molybdenum monophosphide (No. 187), point defect Hf_Mo | optB86b-vdW on r2SCAN geometries (remark: not checked against measurements) | Hf impurity formation energy, referenced to bulk Hf and bulk Mo: -0.64 eV
TaSi2 (P6222), V on Si's site | optB86b-vdW on r2SCAN geometries (remark: not checked against measurements) | V impurity formation energy, referenced to bulk V and bulk Si: 1.31 eV
ruthenium monosilicide (No. 221), point defect Na_i | r²SCAN (remark: not checked against measurements; it pushes an atom of Si off its site) | E_sol(Na) vs. bulk Na: 7.45 eV
interstitial Ni impurity in hydrogenated silicon carbonitride dielectric (amorphous SiCN:H, [H] = 21 at.%), defect charge -1, E_F at mid-gap, mean over cells (lowest-energy site in each) | r2SCAN+rVV10 on r2SCAN geometries (remark: not checked against measurements; the glass is a bond-switching model; the guest binds to a flaw of the glass in some cells; the glass settled further in some cells) | incorporation energy with respect to bulk Ni: 0.60 eV | solution energy with a gas-phase Ni atom as reference: -4.25 eV
titanium(IV) carbide (No. 225), Cl bound to the C vacancy, Cl coordinated by 6 Ti and 12 C, vacancy formation energy included, Cl referenced to Cl2 gas and removed C to elemental C | PBEsol on rescaled r2SCAN geometries (remark: not checked against measurements) | solution energy E_sol excluding zero-point energy: 0.35 eV | zero-point-corrected dissolution energy (zero-point term from r²SCAN): 0.40 eV
vanadium aluminium carbide (No. 194), point defect Zn_V | RPBE on r2SCAN geometries (remark: not checked against measurements) | Zn impurity formation energy, referenced to bulk Zn and bulk V: 2.68 eV
niobium(IV) carbide (No. 225), point defect Ag_Nb | RPBE on r2SCAN geometries (remark: not checked against measurements; the ideal crystal is unstable in this method) | Ag impurity formation energy, referenced to bulk Ag and bulk Nb: 5.81 eV
tungsten mononitride (No. 221), point defect Pt_i | optB86b-vdW on r2SCAN geometries (remark: not checked against measurements; it pushes an atom of W off its site) | E_sol(Pt) vs. bulk Pt: 3.66 eV
Ni3Si (Pm-3m), Mn on Si's site, rich limits set by the pure elements or spontaneous vacancies, ignoring other compounds | optB86b-vdW on r2SCAN geometries (remark: not checked against measurements) | dissolution energy of Mn from bulk Mn (Ni-rich): 0.03 eV | dissolution energy of Mn from bulk Mn (Si-rich): 1.83 eV
TiB2 (P6/mmm), Zn on B's site, rich limits set by the pure elements or spontaneous vacancies, ignoring other compounds | optB86b-vdW on r2SCAN geometries (remark: not checked against measurements; may not be converged with the cell's size) | dissolution energy of Zn from bulk Zn (Ti-rich): 2.46 eV | dissolution energy of Zn from bulk Zn (B-rich): 4.11 eV
Ti2AlN (P63/mmc), Ge on Al's site | RPBE on r2SCAN geometries (remark: not checked against measurements) | Ge impurity formation energy, referenced to bulk Ge and bulk Al: -0.14 eV